{"formula": "hydroxylated monoclinic HfO2(001), with 7.6 bridging OH per nm²", "case": "F atom (in ClF2; bonded to Cl, and to Hf of the surface) of reacted ClF3 (split into ClF2 (on Hf and O) and F (on Hf)), coverage 0.95 per nm²", "xc": "r2SCAN on r2SCAN+rVV10 geometries", "remark": "other products may be lower", "ground-state QTAIM charge of F [e]": -0.61, "F Bader charge (core-hole state, incl. hole charge) [e]": 0.01, "number of electrons gained by the adsorbate on core-hole formation from Bader analysis, which overestimates the charge transfer": 0.27}